First-principles data

IGZO (space group P2/m), Ir dopant on a Ga site, Ga and Zn ordered in rows, charge 0, spin 1, about Cs symmetry, nucleus: Ga with 5 O at 1.91 to 2.04 Å, 3.12 Å from the atom with the most spin | DD-PBE0 on HSE06 geometries | nuclear quadrupole coupling constant (NQCC) of gallium-69 11.3 MHz | net spin within the atom's Voronoi cell -0.002 electrons
copper (space group Fm-3m), vacancy-mediated Os diffusion, on Cu's site, paired with a vacancy of Cu | r2SCAN meta-GGA | Q_Bader(Os), lowest-energy state -0.42 e | magnetic moment of the osmium atom in the minimum-energy configuration 0 μB | defect relaxation volume in the ground state 0.2 Å^3 | d_min(Os-Cu) in the lowest-energy configuration 2.55 angstrom
monoclinic hafnium oxide, W dopant on a Hf site neighboring a H interstitial, net spin 1 μB at charge -2 and 0 μB at charge -3 | HISS (remark: such values missed their lab check) | Franck-Condon photoionization energy for electron release from charge -3 1.55 eV
a-In2O3, In atom (bonded to 6 O at 2.09 to 2.36 Å) (the lower in coupling of 2 such), defect-free, quenched sample 5 | r2SCAN meta-GGA (remark: such values missed their lab check, which had only other elements; a learned potential made the glass) | indium-115 quadrupolar coupling C_Q -157 MHz | quadrupolar asymmetry parameter η_Q 0.63
monolayer MoS2, with one top S in 16 missing, reaction H2 → H* + H* (dissociative adsorption), 1.40 nm² cell | r2SCAN+rVV10 (remark: a much lower form of the product may exist; a structure isn't fully relaxed; its k-points omit Γ, so the gap may be too wide) | energy of the slab's highest occupied state with respect to vacuum after reaction and desorption of any gaseous byproduct -4.88 eV | lowest unoccupied energy level of the product slab with respect to vacuum, without any gaseous by-product -4.26 eV
gaseous P(OH)(OiPr)2, name: hydroxydiisopropoxyphosphine | B2GP-PLYP-D3(BJ)//ωB97X-D3(BJ) (remark: not checked against measurements) | vertical ionisation energy (VIE) 9.03 eV | adiabatic ionization potential 7.81 eV | AEA (anion consists of loosely bound fragments) 0.11 eV | VDE of the anionic complex of weakly interacting fragments 1.34 eV
wurtzite AlN (space group P63mc), Zr on Al's site next to a vacancy of N, charge -1, spin 1/2, about Cs symmetry, nucleus: N with 4 Al at 1.87 to 1.95 Å, 3.52 Å from the atom with the most spin, mean of 2 alike | PBEsol on HSE06 geometries (remark: the sign means little, as η is near 1) | ¹⁴N nuclear quadrupole coupling constant 0.27 MHz
zircon-type ZrSiO4, Al dopant on a Si site neighboring a H interstitial, in its lowest form at each charge | HSEsol (remark: the pair may not be bound; not checked against measurements) | minimum eigenvalue of the elastic dipole tensor P(q = -2), electron chemical potential at the VBM (positive for a defect that expands the host) 6.7 eV | middle principal elastic dipole moment at charge -2, Fermi level at VBM (sign convention: positive expands the crystal) 10.3 eV | highest elastic dipole principal value for the defect with charge -2, Fermi level at the top of the valence band (expansion positive) 26.6 eV
diffusion of the pair of substitutional Sb and a vacancy on Si sites along the (211) twin boundary in C11b MoSi2 | DFT (PBEsol) (remark: not checked against measurements) | energy barrier to migration along [1-20] 2.19 eV | energy barrier to migration along [21-5] 2.19 eV | migration barrier along the easiest direction, referenced to bulk 1.22 eV
diniobium nitride (space group P-31m), solute Os atoms, rich limits set by the pure elements or spontaneous vacancies, ignoring other compounds | PBEsol on r2SCAN geometries (remark: the same calculation in r2SCAN missed its lab check) | Q (V_Nb mechanism, equilibrium, Nb-rich, from the most stable site) 5.92 eV | equilibrium E_a for Nb-vacancy-assisted diffusion from the ground-state site, N-rich 4.31 eV
initially bare Al(100), after adsorbing 12.6 I per nm², removal of one surface atom as AlI2(g), 1.27 nm² cell | rev-vdW-DF2//r2SCAN+rVV10 (remark: not checked against measurements; a lower structure may exist; a rebuilt layer, which a real surface needn't reach; an upper bound) | energy cost of removal at the easiest site found, with any ligands abstracted from the surface 1.53 eV
tetragonal (P42/nmc) HfO2 with Y on 12.5% of the cation sites and compensating vacancies on 3.12% of the O sites, with the dopants filling adjacent cation planes in turn, normal to the polar phase's b axis, stress-free, Hf28Y4O62 cell | HSE06 hybrid DFT (remark: the same calculation in r2SCAN+rVV10 missed its lab check; the tetragonal cell is distorted, and is tetragonal only on average) | mean static dielectric constant at fixed strain 25.3 | minimum principal value of the static relative permittivity tensor at fixed strain 21.8 | intermediate principal value of the clamped static dielectric tensor 25.4 | largest principal low-frequency dielectric constant, clamped (fixed strain) 28.7
H-covered InN(000-1), reaction In(CH3)3(g) + H* → In(CH3)2* + CH4(g) (exchange with a surface group; the molecule's C atom bonds to the surface group's H atom, and the rest of the molecule stays on the surface) at a surface N atom, H on three top atoms in four, 1.30 nm² cell | transition-state theory on rev-vdW-DF2//r2SCAN+rVV10 (remark: not checked against measurements) | log10 r (r in s⁻¹ per free site), from the gas phase at 1 Torr and 400 °C 2.3 | log10 r (r in s⁻¹ per free site), from the gas phase at 1 Torr and 550 °C 2.1 | log10 r (r in s⁻¹ per free site), from the gas phase at 1 Torr and 700 °C 1.9 | base-10 logarithm of the rate constant (s⁻¹) at 400 °C, with the adsorbed state as the initial state 5.1 | base-10 logarithm of the rate constant (s⁻¹) at 550 °C, with the adsorbed state as the initial state 6.7 | base-10 logarithm of the rate constant (s⁻¹) at 700 °C, with the adsorbed state as the initial state 7.9
first transition state in the aqueous cleavage of the W-O bond of WO2(OH)-OWO2OH (a cluster model of WO3) by oxalic acid, 3 further explicit waters, etchant at 1 mol/L, a path on which the metal first binds the new group; at this point: W-O forms | B3LYP-D4/C-PCM | W-O bond distance (bond to the leaving group) 1.882 angstrom | magnitude of the imaginary wavenumber 80 cm⁻¹ | internuclear distance of the nascent W–O bond 2.901 angstrom | attack angle relative to the bond to the leaving group 72 °
amorphous indium-gallium oxide (2:1 In:Ga), O atom (bonded to 3 In and 1 Ga; 3.51 Å from the defect) at interstitial H (charge +1; as a hydroxyl; nearest metals In at 2.5 Å, In at 2.5 Å, In at 2.6 Å, In at 2.9 Å and Ga at 3.0 Å) | LAK on r2SCAN geometries (remark: such values missed their lab check; a learned potential made the glass) | oxygen-17 quadrupolar coupling C_Q 3.29 MHz
gaseous Fe(CO)(NO)2, name: carbonyldinitrosyliron | G0W0@ωB97X-D3(BJ)//ωB97X-D3(BJ) (remark: not checked against measurements; spin-contaminated) | IE of occupied level 13, numbered from the top with degenerate levels merged 16.2 eV | IE of occupied level 14, numbered from the top with degenerate levels merged 16.2 eV | IE of occupied level 15, numbered from the top with degenerate levels merged 16.7 eV | IE of occupied level 16, numbered from the top with degenerate levels merged 17.0 eV | IE of occupied level 17, numbered from the top with degenerate levels merged 17.0 eV | IE of occupied level 18, numbered from the top with degenerate levels merged 17.0 eV
tantalum (space group Im-3m), substitutional Zr on the Ta site at the 1/2⟨111⟩ edge dislocation, Burgers vector 1/2⟨111⟩, line along ⟨112⟩, glide plane (110), one defect per 8.0 Å of line | DFT (PBEsol) | distance between Zr and its closest neighboring atom in the bulk 2.89 angstrom | Löwdin partial charge of Zr in bulk material -0.04 e
nitrogen on the oxygen site near the interface of a-Al2O3 on a-In3GaZn2O8, 2.4 Å into the amorphous In3GaZn2O8 from interface 1, at a site bonded to 2 Ga + 1 Zn | HSE06 hybrid DFT (remark: one site in one model; its depth differs with its charge) | total spin magnetization in charge state +5 0.00 μB | shortest bond length of the N atom, to O, charge state +5 1.177 angstrom | IAO charge of the N atom, charge state +5 0.37 e
osmium (space group P63/mmc), vacancy-mediated Ag diffusion, on Os's site, paired with a vacancy of Os | PBEsol on r2SCAN geometries (remark: the same calculation in r2SCAN missed its lab check on differences between solutes) | intrinsic diffusion activation energy (equilibrium vacancies) 6.16 eV | diffusion activation energy at constant vacancy concentration 2.68 eV
reaction MoCp2Cl2* + B* → MoCp2Cl* + BCl* on Mo(110) precovered with 24.0 B per nm², 1.75 nm² cell | harmonic transition-state theory on optB88-vdW//rev-vdW-DF2 (remark: the same calculation in rev-vdW-DF2 missed its lab check on clean surfaces' barriers; the search may have missed a lower arrangement of the layer; the path may rise further; only an estimate, as no saddle converged; may be too fast, as any rise to the separated fragments isn't counted) | log10 of the forward rate constant in site⁻¹ s⁻¹ at 200 °C and unit coverages 1.0 | log10 of the forward rate constant in site⁻¹ s⁻¹ at 300 °C and unit coverages 3.1 | log10 of the forward rate constant in site⁻¹ s⁻¹ at 400 °C and unit coverages 4.6
GaAl7N8 (space group Cm), K interstitial, an ordered alloy | HSE06 hybrid DFT (remark: this charge state isn't settled) | minimum K–N interatomic distance in charge state +1 2.13 angstrom | minimum K–N interatomic distance in charge state -1 2.15 angstrom
α-cristobalite SiO2(101) with 4.9 single silanols per nm², band of the wag of NH2 bonded to Hf (one mode per cell) at the reacting site after the step O-HfBr3* + NH3 → O-HfBr2(NH2)* + HBr (earlier: HfBr4 binds at O-H and loses Br as HBr), 1.6 nm² cell | r2SCAN+rVV10 (remark: the product may have lower forms; less sure, as it couples to atoms that were held) | relative contribution of the named vibration to the band 69 %
Cl-Si(100) surface (2×1, 1 Cl on each dimer atom), etch step (*Si)2(*SiCl)SnCl → the surface without it + SnCl2(g) (SnCl2 leaving, with its neighbour's Cl; Sn in place of the reacting Si atom), 1.18 nm² cell | r2SCAN+rVV10 (remark: for the first to leave a perfect terrace; its k-points omit Γ, so the gap may be too wide; other bonds change too) | slab HOMO energy vs. vacuum after reaction, with any gas-phase product removed -6.04 eV | vacuum-aligned lowest unoccupied level of the product slab, free of gaseous products -5.28 eV
Br2* → 2 Br* on Si-terminated tetragonal WSi2(112) | rev-vdW-DF2 (remark: this method missed its lab check; no saddle, as the path falls straight to the products; a reactant or product has no intact minimum) | top of the proposed energy profile, with the gas-phase reactant as the zero of energy -1.33 eV
rocksalt-structured AlN with 25% of its cation sites taken by Be and 25% by Ge, stress-free, one quasi-random Al24Be12Ge12N48 cell | HSE06 on r2SCAN+rVV10 geometries (remark: this method missed its lab check) | calculated band-gap energy (counting any defect levels) 3.31 eV
gallium nitride, Ge dopant on a Ga site neighboring a Li dopant on a Ga site, charge 0, spin 1/2, about Cs symmetry, nucleus: Ga with 4 N at 1.93 to 1.96 Å, 1.94 Å from the atom with the most spin, mean of 2 alike | PBEsol on HSE06 geometries (remark: the isotropic part lacks core polarization) | A_iso(⁶⁹Ga) -67.9 MHz | b(⁶⁹Ga) (axial hf term, A∥ = a + 2b) 1.83 MHz
zinc-blende SiGe, Pd dopant on a Si site, an ordered alloy, charge +1, spin 1/2, about C3v symmetry, nucleus: Pd with 4 Ge at 2.43 to 2.45 Å, part of the defect, 2.43 Å from the atom with the most spin | PBEsol on HSE06 geometries (remark: transition-metal guests' couplings missed their lab check; sensitive to the k-mesh; rough, as it's sensitive to the k-mesh; the orbital term is left out, and may be large) | isotropic hyperfine constant a_iso of palladium-105 -2.73 MHz | Pd-105 anisotropic hf coupling b (A_parallel = a_iso + 2b) -17.0 MHz
amorphous gallium-zinc oxide (1:2 Ga:Zn), O atom (neighbours Ga at 1.87 Å (which has 4 O), Zn at 1.97 Å (4 O), Zn at 2.03 Å (4 O), Zn at 2.43 Å (5 O); 2.29 Å from the defect) at an O vacancy (charge +2; the missing O was bonded to 1 Ga and 2 Zn; nearest metals Zn at 2.0 Å, Ga at 2.0 Å, Zn at 2.2 Å, Ga at 3.2 Å and Zn at 3.2 Å) | LAK on r2SCAN geometries (remark: such values missed their lab check; a learned potential made the glass; includes a lasting rearrangement of the glass) | oxygen-17 quadrupolar coupling C_Q 3.99 MHz | quadrupolar asymmetry parameter η_Q 0.80
gaseous Sn(CF3), name: (trifluoromethyl)tin | binary-encounter-Bethe (BEB) theory on G0W0 levels//ωB97X-D3(BJ) (remark: not checked against measurements) | total ionisation cross section σ_ion for 50 eV electrons 8.37 Å² | total ionisation cross section σ_ion for 70 eV electrons 9.06 Å² | total ionisation cross section σ_ion for 100 eV electrons 9.10 Å² | total ionisation cross section σ_ion for 200 eV electrons 7.68 Å² | total ionisation cross section σ_ion for 500 eV electrons 4.80 Å² | total ionisation cross section σ_ion for 1000 eV electrons 2.99 Å²
MgO (space group Fm-3m), Na on Mg's site next to Na on Mg's site, in its lowest form at each charge | HSEsol (remark: the pair may not be bound; not checked against measurements) | Ω_rel for q = -2 with E_F at the valence-band maximum 12.1 Å^3 | Ω_rel for q = -2 with E_F at the conduction-band minimum -8.2 Å^3 | (dE_f/dε_∥)_min over orientations, (001) biaxial strain, tension positive, q = -2, E_F = E_VBM -187 meV/% | biaxial strain coefficient of the defect formation energy ((001) plane, tensile positive), highest value over all orientations, charge state -2, Fermi energy at the valence-band edge -180 meV/% | dE_f/dε for uniaxial stress ∥ [110] (ε > 0 in tension, q = -2, E_F = E_VBM, min. over orientations) -97 meV/% | formation energy change per unit tensile strain under [110] uniaxial stress, highest value over orientations, q = -2, E_F at the valence band maximum -77 meV/%
oxygen vacancy in amorphous In–Ga–O (In:Ga = 1:2), 32 sampled sites that can trap electrons, Fermi level at the conduction band minimum | HSE06 (relaxed in HSE06) (remark: a learned potential made the glass; not checked against measurements) | percentage of sites whose stable charge state is +2 53 % | percentage of sites whose stable charge state is 0 47 %
an intermediate of the gas-phase ligand exchange Rh(acac)(cod) + AlH(CH3)2 → RhH(cod) + Al(acac)(CH3)2, singlet, with both the old and the new bonds; acac: acetylacetonate, cod: 1,5-cyclooctadiene | ωB97M-V//ωB97X-D3(BJ) (remark: not checked against measurements) | ΔH_298 with respect to the isolated reactants -143.3 kJ mol⁻¹